According to DFT (PBEsol), Sr6AsP2At3 (C2/m) has a m<sub>h</sub>* (harmonic average over directions) of 0.519 mₑ, a modulus of rigidity (Hill average) of 18.21 GPa, an isotropic Young's modulus in the Voigt–Reuss–Hill (VRH) scheme of 45.48 GPa, a highest Γ-point phonon frequency of the simulation cell of 236.8 cm^-1, a mixing enthalpy with respect to R-3m Sr<sub>2</sub>PAt and R-3m Sr<sub>2</sub>AsAt of 0.449 meV/atom and a ν (Hill average) of 0.249. At the DFT (PBEsol) level, orthorhombic Bi<sub>2</sub>SiO<sub>5</sub> (Cmc2<sub>1</sub>, no. 36) shows a m<sub>h</sub>* (harmonic average over directions) of 1.323 mₑ and a median optical transition energy E<sub>med</sub> of 6.819 eV. At the rSCAN level, Ba<sub>2</sub>Ca<sub>2</sub>SbBiS (I4mm, no. 107) (remark: doubtful) shows a m<sub>h</sub>* (harmonic average over directions) of 0.257 mₑ. According to r2SCAN meta-GGA, RbTlAu<sub>2</sub>I<sub>4</sub> (I222, no. 23) (remark: doubtful: two programs disagree under PBEsol) has a m<sub>h</sub>* (harmonic average over directions) of 1.778 mₑ. At the rVV10 level, MnPd2O6 (P-31m) shows a m<sub>h</sub>* (harmonic average over directions) of 3.141 mₑ, a modulus of rigidity (Hill average) of 45.47 GPa, an isotropic Young's modulus in the Voigt–Reuss–Hill (VRH) scheme of 113.7 GPa, a C11 of 308.1 GPa, a C12 of 78.40 GPa and a C13 of 27.56 GPa. At the BEEF-vdW level, FrNa2Li2CuP2 (C2/m) shows a m<sub>h</sub>* (harmonic average over directions) of 0.678 mₑ. At the DFT (PBEsol) level, HgZn<sub>2</sub>CdS<sub>4</sub> (Pm, no. 6) shows a m<sub>h</sub>* (harmonic average over directions) of 0.255 mₑ, a modulus of rigidity (Hill average) of 23.10 GPa, an isotropic Young's modulus in the Voigt–Reuss–Hill (VRH) scheme of 62.19 GPa, a highest Γ-point phonon frequency of the simulation cell of 325.1 cm^-1, a mixing enthalpy with respect to Amm2 HgZn<sub>3</sub>S<sub>4</sub> and Amm2 HgCd<sub>3</sub>S<sub>4</sub> of 17.01 meV/atom and a ν (Hill average) of 0.346. At the DFT-LDA level, Cu<sub>2</sub>Bi<sub>2</sub>O<sub>2</sub>SSe (P4mm, no. 99) (remark: doubtful: the gap is so narrow that the bands may be inverted) shows a m<sub>h</sub>* (harmonic average over directions) of 0.491 mₑ. According to rev-vdW-DF2, HfZrW<sub>4</sub>O<sub>16</sub> (C2/m, no. 12) (remark: doubtful) has a m<sub>h</sub>* (harmonic average over directions) of 3.662 mₑ. At the GLLB-SC level, Mg4HgSeTe4 (I-4) shows a m<sub>h</sub>* (harmonic average over directions) of 0.503 mₑ. At the LDA+U level, TiSnSi2O8 (Pmmm) shows a m<sub>h</sub>* (harmonic average over directions) of 1.664 mₑ. At the DFT-LDA level, InSeF (C2/m, no. 12) shows a m<sub>h</sub>* (harmonic average over directions) of 0.634 mₑ, a modulus of rigidity (Hill average) of 12.62 GPa, an isotropic Young's modulus in the Voigt–Reuss–Hill (VRH) scheme of 33.44 GPa and a ν (Hill average) of 0.325. At the HLE16 level, a free-standing 2D crystal of AlPS<sub>4</sub> (C2/m, no. 12) (1-layer) shows a m<sub>h</sub>* (harmonic average over directions) of 1.548 mₑ. According to r2SCAN meta-GGA, PdPt<sub>2</sub>Zn<sub>2</sub>O<sub>8</sub> (C2, no. 5) has a m<sub>h</sub>* (harmonic average over directions) of 2.068 mₑ and a mixing enthalpy with respect to C2/m Pd<sub>3</sub>Zn<sub>2</sub>O<sub>8</sub> and C2/m Pt<sub>3</sub>Zn<sub>2</sub>O<sub>8</sub> of -2.025 meV/atom. At the PBEsol+D3(BJ) level, Ba<sub>2</sub>Cu<sub>3</sub>AgO<sub>4</sub> (C2/m, no. 12) shows a m<sub>h</sub>* (harmonic average over directions) of 0.739 mₑ and a mixing enthalpy with respect to I41/amd BaAg<sub>2</sub>O<sub>2</sub> and I41/amd BaCu<sub>2</sub>O<sub>2</sub> of -2.961 meV/atom. At the rev-vdW-DF2 level, InSnCrF<sub>6</sub> (P3, no. 143) (remark: doubtful) shows a m<sub>h</sub>* (harmonic average over directions) of 7.533 mₑ.